DFT results

wurtzite-structure AlN with 41.7% of its cation sites occupied by Sc, (0001) layer biaxially strained by +2%, one Al28Sc20N48 quasirandom cell, no configurational averaging
functional: DFT-r2SCAN
remark: the same calculation in r2SCAN+rVV10 missed its lab check
ε_∞,⊥: 5.18
extraordinary component of the high-frequency dielectric tensor, E ∥ c: 5.50

wurtzite-structure Al0.67Sc0.33N with 8.33% of its cation sites occupied by La, zero stress, one Al28Sc16La4N48 special quasirandom structure (SQS), single-domain
functional: DFT-r2SCAN
remark: not checked against measurements
C11: 254 GPa
C12: 135 GPa
C13: 118 GPa
C33: 213 GPa
C44: 81 GPa

tetragonal Cu2CaSi2 in I4/mmm, tetragonal, single-crystalline, specularity parameter p = 0, average over crystal orientations
functional: PBEsol + a Boltzmann size-effect model
remark: not checked against measurements; its bulk resistivity comes from a calculation that missed its lab check
ρ(295 K) of a square wire, w = h = 5 nm: 32.5 μΩ·cm
ρ(295 K) of a square wire, w = h = 10 nm: 20.4 μΩ·cm
ρ(295 K) of a square wire, w = h = 20 nm: 14.2 μΩ·cm
ρ(295 K) of a square wire, w = h = 50 nm: 10.6 μΩ·cm

3C-carborundum in F-43m, cubic, (C_Si–H_i) defect complex, lowest-energy configuration for each charge state
functional: DD-r2SCAN
remark: not checked against measurements
defect relaxation volume for q = 0: -3.0 Å^3
slope of the defect formation energy versus biaxial strain in the (001) plane (tensile positive) for charge state 0: 58 meV/%
minimum ∂E_form/∂ε over orientations, uniaxial tension along [110] with lateral relaxation, charge state 0: -55 meV/%
strain sensitivity of the defect formation energy under [110] uniaxial tensile stress, signed maximum over orientations (q = 0): 116 meV/%

amorphous In-Ga-Zn oxide (In:Ga:Zn = 2:2:1), O atom (bonded to 2 Ga and 1 Zn; 3.91 Å from the defect) at interstitial H (charge +1; as a hydroxyl; nearest metals Zn at 2.3 Å, In at 2.5 Å, Zn at 2.6 Å, In at 2.6 Å and In at 2.8 Å)
functional: LAK on r2SCAN geometries
remark: such values missed their lab check; a learned potential made the glass
nuclear quadrupole coupling constant C_Q of ¹⁷O: 5.72 MHz

rock salt AlN with Lu on 16.7% of the cation sites, stress-free, one quasi-random Al40Lu8N48 cell
functional: DFT-PBEsol
remark: the same calculation in HSE06 missed its lab check
theoretical band gap E_g (counting any defect levels): 1.9 eV

wurtzite zinc monoxide in P63mc, hexagonal, V_Zn, net spin moment: 3 μB for charge +1, 2 μB for charge 0
functional: HISS + one-dimensional multiphonon theory with HSE06 coupling
remark: depends on where the coupling is taken; such values missed their lab check badly, and real capture can be far faster
direct multiphonon hole capture cross-section at 300 K, charge state 0: 8.8e-15 cm²

H-decorated O vacancy near the interface of amorphous SiO2 on amorphous InGaZnO4 (interface model 2), z = 3.2 Å into amorphous InGaZnO4, with z = 0 at interface 1
functional: DFT-HSE06
remark: one site in one model; a nearby site is lower; a lower state of another sort isn't counted; a lower structure may be missing; the passivant doesn't stay bonded at the defect; binding against interstitial H probably comes from the glass's unlike sites, not an attraction; includes a wider rearrangement of the stack; an unsure charge correction; not checked against measurements
E_B, positive when bound, relative to interstitial H 5.0 Å deep in amorphous InGaZnO4, E_F at the centre of the amorphous InGaZnO4 gap: 1.75 eV

amorphous Al2O3 with 7.2×10¹⁴ OH/cm², WCl5 adsorbed on a full inhibitor layer of acetic acid (bound by AcOH + OH* → C2H3O2* + H2O; 5.4 per nm²), less one molecule per cell,, 1.11 nm² surface unit cell
functional: transition-state theory on rev-vdW-DF2//r2SCAN+rVV10
remark: not checked against measurements; one patch of a glass that a learned potential made; the reference layer relaxed to a lower form; the slab has a lower form; with estimated vibrations
activation energy for molecular desorption from the Arrhenius equation at 400 °C: 1.24 eV
common logarithm of k_des in s⁻¹ for the molecularly adsorbed species leaving intact at 250 °C: 6.1
common logarithm of k_des in s⁻¹ for the molecularly adsorbed species leaving intact at 400 °C: 8.8
common logarithm of k_des in s⁻¹ for the molecularly adsorbed species leaving intact at 550 °C: 10.5

a-HfO2 with OH coverage of 6.7 nm⁻², Cl atom (bonded to Ta; accepting an H bond from O; one of 3 alike) of intact adsorbed TaCl5, at a coverage of 0.84/nm²
functional: r2SCAN+rVV10
remark: one small patch, and a learned potential made the glass; a bond of the surface opens
d_Cl-Ta: 2.42 Å
hydrogen-bond distance to the H of the donor O–H group: 2.19 Å
vertical position with respect to the top non-H surface atom prior to adsorption: 1.5 Å

bare Mo(110) substrate, ordered monolayer of the phosphonic acid C4H11O3P (R-PO(OH)2 → RPO3H* + ½ H2, R = butyl), 4.77 molecules per square nanometre, with 1 in the computational cell
functional: r2SCAN+rVV10 on rev-vdW-DF2 geometries
remark: not checked against measurements
energy of reaction per attached molecule starting from the unfunctionalised substrate and the gas (negative if downhill): -3.34 eV
substrate work function before coating: 4.76 eV

fluorinated monoclinic ZrO2(001), with 7.5 bridging F per nm², recoil ejection of O from the surface, O atom 0.22 Å below the topmost atom, with 2 O-Zr bonds to the surface, recoil along the outward surface normal, 1.07 nm² cell, 0 K
functional: r2SCAN molecular dynamics
remark: not checked against measurements; from the kinematics of one elastic head-on hit from behind, so not a sputtering threshold
lowest helium ion kinetic energy that can impart the threshold recoil: 15.7 eV
lowest neon ion kinetic energy that can impart the threshold recoil: 10.2 eV
lowest argon ion kinetic energy that can impart the threshold recoil: 12.3 eV
lowest krypton ion kinetic energy that can impart the threshold recoil: 18.7 eV
lowest xenon ion kinetic energy that can impart the threshold recoil: 26.0 eV
critical electron-beam energy for recoil ejection: 68.8 keV

SiC adsorbed on Al-terminated Al3Ti(110)
functional: rev-vdW-DF2
shortest adsorbate-to-substrate C–Al bond distance: 2.01 Å
shortest adsorbate-to-substrate C–Ti bond distance: 2.02 Å
shortest adsorbate-to-substrate Si–Al bond distance: 2.56 Å
shortest adsorbate-to-substrate Si–Ti bond distance: 3.15 Å
d(C–Si) in the adsorbate: 1.91 Å

an isolated pair of neutral Kr and Tc atoms, lowest electronic state found
functional: scalar-relativistic r2SCAN
energy spacing of the two most stable electronic configurations identified at an interatomic distance of 1.1 Å: 0.67 eV
energy spacing of the two most stable electronic configurations identified at an interatomic distance of 1.2 Å: 0.19 eV
energy spacing of the two most stable electronic configurations identified at an interatomic distance of 1.3 Å: 0.18 eV
energy spacing of the two most stable electronic configurations identified at an interatomic distance of 1.4 Å: 0.57 eV
energy spacing of the two most stable electronic configurations identified at an interatomic distance of 1.5 Å: 0.62 eV
energy spacing of the two most stable electronic configurations identified at an interatomic distance of 1.6 Å: 0.58 eV

amorphous phase of In-Ga-Zn-O with 1:2:1 cation stoichiometry, O atom (bonded to 1 In, 1 Ga and 1 Zn; 3.98 Å from the defect) at an O vacancy (charge +2; the missing O was bonded to 3 Ga; nearest metals Ga at 2.5 Å, Ga at 2.6 Å, Ga at 2.8 Å, Zn at 3.5 Å and Ga at 3.6 Å)
functional: HSE06 on r2SCAN geometries
remark: such values missed their lab check; a learned potential made the glass; includes a lasting rearrangement of the glass
nuclear quadrupole coupling constant C_Q of ¹⁷O: 5.50 MHz

amorphous Ta2O5 with 4.7×10¹⁴ OH/cm², reaction [C2H5O]* + HfCl4 → Cl* + [C2H5O]HfCl3 at a full inhibitor layer of ethanol (bound by EtOH + OH* → C2H5O* + H2O; 4.7 per nm²), at a gas pressure of 10 Pa, in a 1.27 nm² simulation cell
functional: transition-state theory on optB88-vdW//r2SCAN+rVV10
remark: not checked against measurements; from a constrained structure, not a true saddle; in the adsorbed product the ligand only bridges to the surface; one patch of a glass that a learned potential made; the products lie above the transition state; the slab has a lower form; the top may be a constrained point on the way into the layer; with estimated vibrations
log10(k_−1/s⁻¹) for the reverse step at 250 °C: 3.3

AlN (wurtzite), Ca content 8.33% and Si content 8.33% of cation sites, (0001) film, biaxial strain ε = +3%, one Al40Ca4Si4N48 quasirandom cell, no domain walls
functional: r2SCAN+rVV10
clamped-ion term e33^(0): -0.29 C/m²
ion-relaxation contribution to e33: 2.40 C/m²
clamped-ion elastic modulus C33: 401 GPa

amorphous In-Ga-Zn oxide (In:Ga:Zn = 1:4:1), O atom (bonded to 2 Ga and 1 Zn at 1.84 to 1.95 Å), defect-free, quenched sample 1
functional: LAK on r2SCAN geometries
remark: such values missed their lab check; a learned potential made the glass
nuclear quadrupole coupling constant C_Q of ¹⁷O: 4.13 MHz

BuSH adsorbed on Ru(0001), with a quarter layer of O in hcp hollows (2×2), coverage 0.99 per nm², intact
functional: r2SCAN+rVV10
remark: not checked against measurements
adsorbate binding energy E_b (more negative = stronger binding): -1.92 eV

formation of Si(OH)3(OP(O)(OH)2) and SiF3(NH2) from H3PO4 and Si(OH)3(NHSiF3) in water, non-ionized species at 1 mol·L⁻¹ in pure water, solvent not modeled explicitly
functional: DLPNO-CCSD(T)/CBS//B3LYP-D4 plus ωB97M-V/SMD solvation
remark: checked against only a few measurements
Gibbs free energy change for the reaction at 25 °C: -38.3 kJ mol⁻¹

clean 2×1-reconstructed Si(001) surface with one Ge impurity just beneath the reaction site, reaction Si2H6(g) → Si2H5* + H* (dissociative adsorption) at the two atoms of one dimer (bare Si and bare Si), surface cell area 2.36 nm²
functional: transition-state theory on RPBE//r2SCAN+rVV10
remark: r2SCAN+rVV10 missed its lab check on barriers
log10 of the gas-surface reaction rate in s⁻¹ per free site at a reactant gas pressure of 1 Torr and 400 °C: -1.6
log10 of the gas-surface reaction rate in s⁻¹ per free site at a reactant gas pressure of 1 Torr and 600 °C: -1.0
log10 of the gas-surface reaction rate in s⁻¹ per free site at a reactant gas pressure of 1 Torr and 800 °C: -0.5
log10 of the gas-surface reaction rate in s⁻¹ per free site at a reactant gas pressure of 1 Torr and 1000 °C: -0.2

hexagonal PtYP in P-6m2, hexagonal, r2SCAN lattice parameters and atomic positions
functional: HSE06 + Boltzmann transport with a constant relaxation time
remark: the same calculation in r2SCAN missed its lab check on Hall coefficients for a constant mean free path; a component's sign depends on the scattering that is assumed
ordinary low-field Hall coefficient R_H for B ∥ a at 295 K (negative for electrons): -0.027 ×10⁻¹⁰ m³/C
ordinary weak-field Hall coefficient at 295 K with the field along the c axis (negative for electron-like carriers): 16.2 ×10⁻¹⁰ m³/C
ordinary Hall coefficient R_0 in the weak-field limit at 295 K, averaged over directions (negative for electron-like carriers): 5.38 ×10⁻¹⁰ m³/C

α-quartz SiO2(0001) with a geminal silanol surface concentration of 9.7 × 10¹⁴ cm⁻², N atom (in C8H26N4Sn; bonded to 2 C and Sn; one of 2 alike) of reacted Sn(NMe2)4 (turned into C8H26N4Sn (with H2 from the slab, on O)), at a coverage of 0.70/nm²
functional: PBEsol ΔSCF on r2SCAN+rVV10 geometries
remark: not checked against measurements; other products may be lower
XPS chemical shift of N 1s relative to nitrogen bonded to 2 C and Sn in gaseous tetrakis(dimethylamino)tin: 0.75 eV

amorphous InGaZnO4 (cooled at 270 K/ps), Zn atom (bonded to 4 O; 2.52 Å from the defect) at interstitial H (charge -1; as H on metal; nearest metals Zn at 1.7 Å, Zn at 1.7 Å, Zn at 2.4 Å, Zn at 2.5 Å and Zn at 3.0 Å)
functional: HSE06 on r2SCAN geometries
remark: such values missed their lab check; a learned potential made the glass; usually not the lowest form at this charge
C_Q (e²qQ/h) of ⁶⁷Zn: 18.6 MHz

bare Rh(111), C atom (bonded to O and 2 C, and to Rh of the surface) of intact adsorbed acetone, coverage 1.01 per nm²
functional: r2SCAN on r2SCAN+rVV10 geometries
ground-state Bader charge of C: 0.47 e
Bader atomic charge q(C) in the core-hole final state, hole charge counted: -0.49 e
gain in QTAIM electron population of the adsorbate due to the core hole (exaggerates the charge transfer): 0.88

the gas-phase reaction S(OMe)2 → S(OMe) + OMe
functional: a collision-limit estimate on CCSD(T)//PBE0-D3(BJ)
remark: not checked against measurements
log10 of an upper bound on the high-pressure rate constant in s⁻¹ at 200 °C: -10.6
log10 of an upper bound on the high-pressure rate constant in s⁻¹ at 300 °C: -5.4
log10 of an upper bound on the high-pressure rate constant in s⁻¹ at 400 °C: -1.8

zincblende gallium monophosphide, Cr_i
functional: DFT-HSE06
remark: a lower state may be missing; this method missed its lab check
minimum stable charge state: 0.00 e

gas-phase reaction RuCpEt(CO)2 + H2 → RuCpH(CO)2 + C2H6
functional: ωB97M(2)//PBE0-D3(BJ)
remark: not checked against measurements; oxidative addition wasn't searched
Δ‡H (one step, 298 K, from separated reactants): 210.6 kJ mol⁻¹

gas-phase reaction Al(tBu)3 → AlH(tBu)2 + Me2C=CH2
functional: transition-state theory on PBE0-D3(BJ)
remark: not checked against measurements
log10 of the first-order rate coefficient at the high-pressure limit, in s⁻¹, at 200 °C: -0.1
log10 of the first-order rate coefficient at the high-pressure limit, in s⁻¹, at 300 °C: 2.2
log10 of the first-order rate coefficient at the high-pressure limit, in s⁻¹, at 400 °C: 3.9

Mo_5/TiN(100) (clean surface), most stable structure located, not reacted with the substrate
functional: r2SCAN+rVV10
remark: this method missed its lab check; the program warned about an electronic state
cluster binding energy per atom vs. separated adatoms on the surface (positive = bound): 1.97 eV
E_detach (one atom to an isolated adatom): 2.01 eV
energy per metal atom referenced to the bulk phase of the metal: 2.02 eV
average energy per atom needed to remove all atoms of the cluster from the surface to vacuum as free atoms: 3.96 eV
energy required to break up into separate 3- and 2-atom clusters on the surface: 3.18 eV

reaction [Ru(H2O)6]³⁺ + C3H3N2⁻ ⇌ [Ru(C3H4N2)(OH)(H2O)4]²⁺ + H2O in aqueous solution, ligand, in any protonation state: pyrazole
functional: LC-ωPBE-D3(BJ)/SMD//B3LYP-D4 with no outer waters
remark: the same calculation in ωB97M-V/SMD missed its lab check; the method's mean absolute error on like measurements is 8.8 log units
log K for binding at 25 °C: 35.8

NH2/NH-terminated amorphous Si3N4 (4.3 and 4.3 groups/nm², respectively) following the adsorption step Mo(cht)(CO)3 → Mo(cht)(CO)2* + CO, reaction Mo(cht)(CO)2* + H2 → Mo(cht)(CO)2(H2) (which leaves the surface), at a gas pressure of 10 Pa, in a 1.16 nm² simulation cell
functional: transition-state theory on r2SCAN+rVV10
remark: not checked against measurements; its edge-sharing tetrahedra may be unusually reactive; one patch of a glass that a learned potential made; the slab has a lower form
Arrhenius activation energy of the gaseous product's desorption step, 250 °C: 0.53 eV
log10(A_des / s⁻¹) for the gaseous product at 250 °C: 17.5
log10 of the desorption rate constant of the gaseous product in s⁻¹ at 250 °C: 12.4